DFT results

[Cu(SO4)(H2O)2]⁻(aq), T-shaped, singlet, ligand bound by 1 sulfuryl O; ligand, in any protonation state: sulfate | ωB97M-V/SMD//B3LYP-D4 with 12 explicit outer waters | net IAO charge on the outer-sphere waters: -0.18 e
Al(CH3)Br(a) → AlBr(a) + CH3(a) on the molybdenum (321) surface | harmonic transition-state theory on RPBE//rev-vdW-DF2 (remark: further bonds break past the saddle) | base-10 logarithm of the forward reaction rate constant in s⁻¹ at 200 °C: 12.3 | base-10 logarithm of the forward reaction rate constant in s⁻¹ at 300 °C: 12.4 | base-10 logarithm of the forward reaction rate constant in s⁻¹ at 400 °C: 12.5 | log10 of the site-normalized backward rate constant in s⁻¹ at unit coverages, 300 °C: 4.1
Si2Cl6 adsorbed on a free monolayer of h-BN, coverage 0.74 per nm², intact | RPBE-D3//r2SCAN+rVV10 (remark: not checked against measurements) | adsorption energy (negative if bound): -0.41 eV
monoclinic HfO2 [P21/c], interstitial C, net spin 1 μB at charge +1 and 0 μB at charge 0 | r2SCAN (remark: the host also self-traps holes; such values missed their lab check) | full width at half maximum of the emission band at 0 K for hole capture at charge 0: 0.59 eV
Ti [P6_3/mmc], random distribution of interstitial boron, 3.1 defects per 100 lattice sites, static lattice, directionally averaged | LDA + Kubo-Greenwood on PBEsol geometries (remark: not checked against measurements) | ρ_0: 80.8 uOhm cm | concentration-normalised residual resistivity of the defects: 26 μΩ cm per % of sites
Si–N bond cleavage in SiH(NH2)2–NHSiH3 (cluster model of H-rich nitride or polysilazane) by HF in aqueous solution, 3 additional explicit H₂O, etchant at 1 mol L⁻¹, associative reaction path | ωB97M-V/SMD//B3LYP-D4 (remark: this method missed its lab check; the change with temperature is unreliable; probably overstates the barrier, as another protonated group would leave first; ωB97M-V's Si-N barriers are far below those from measured etch rates) | largest free energy barrier at 80 °C measured from the reactants or any preceding minimum: 65.8 kJ/mol | base-10 logarithm of the per-bond Eyring rate in s⁻¹ at 80 °C and an etchant concentration of 1 mol L⁻¹: 3.1
parallel bilayer of H-WTe2 on H-MoTe2 midway between AbA BcB and AbA CaC stacking, atomic planes listed from the bottom, A/B/C for anions, layers strained to share one in-plane unit cell | rev-vdW-DF2 (remark: not checked against measurements) | electrostatic potential jump from the vacuum below to the vacuum above: 37.6 mV
reduced-density amorphous InGaZnO4 (ρ = 4.75 g cm⁻³), Zn atom (neighbours O at 1.93, 1.94 and 2.02 Å; H at 1.78 and 1.80 Å; nearest metal Zn at 2.83 Å; 1.78 Å from the defect) at an O vacancy holding two H (charge +1; as two H on metals; the missing O was bonded to 1 In and 3 Zn; nearest metals Zn at 1.8 Å, In at 2.0 Å, Zn at 2.1 Å, Zn at 3.0 Å and Zn at 3.1 Å) | LAK on r2SCAN geometries (remark: a learned potential made the glass; the structure isn't a minimum in HSE06; the isotropic part lacks core polarization; this form is never the stable one in HSE06) | A_iso(⁶⁷Zn): -54.6 MHz | ⁶⁷Zn hyperfine coupling A_xx (smallest-magnitude principal value): -37.2 MHz | principal ⁶⁷Zn HFCC (middle in magnitude): -55.8 MHz | ⁶⁷Zn HFC tensor principal value of greatest magnitude: -70.9 MHz
Si(100)-(2×1):H, one H per surface dimer atom, reaction Si-H* + MoOCl4 → Si-MoOCl3* + HCl (ligand exchange on a hydrogen-ended surface), cell cross-section 1.18 nm² parallel to the surface | RPBE//r2SCAN+rVV10 (remark: not checked against measurements; a higher saddle may lie on the way; the path was followed in a higher electronic state) | E_TS relative to separated reactants: 1.69 eV | reverse reaction barrier relative to the adsorbed product state: 0.42 eV
fluorite CoSi2 Σ11 (113)[1-10] symmetric tilt boundary with Mn replacing Co, 2.13 solute atoms/nm² | r2SCAN | shortest manganese-silicon distance: 2.32 Å | shortest manganese-cobalt distance: 2.63 Å | expansion normal to the boundary relative to the clean boundary: 0.02 Å
hydroxylated α-Al2O3(0001) surface with 15.3 bridging OH groups per nm², Br atom (bonded to Al; accepting an H bond from O; one of 3 alike) of intact adsorbed AlBr3, surface concentration Γ = 0.73 nm⁻² | HSE06 ΔSCF on r2SCAN+rVV10 geometries (remark: not checked against measurements) | Br 3d5/2 core-electron binding energy shift (ΔCEBE) relative to Br bound to Al in an isolated AlBr3 molecule: -4.25 eV
Mo_2 on clean InP(110), lowest-energy configuration found, surface reaction allowed | PBEsol (remark: the same calculation in r2SCAN+rVV10 missed its lab check; an atom lies within the surface; it reacts with the surface, and a lower structure may well be missing) | binding energy per atom relative to isolated adatoms (positive = bound): 0.95 eV | per-atom energy with the bulk metal as zero: 1.75 eV | per-atom atomisation energy of the adsorbed cluster into gas-phase atoms, leaving the clean slab: 5.37 eV